Q: What does MACE-MPA-0 (machine-learned potential) give for Lu1 O6 Y3 (space group No. 8)?
A: The θ_D from elastic constants is 357.5 K.

Task: estimate the PBEsol result for Cd2 Hg3 Mg2 Te8 Zn1 (space group No. 8).
Answer: volume per atom 33.7 Å³/atom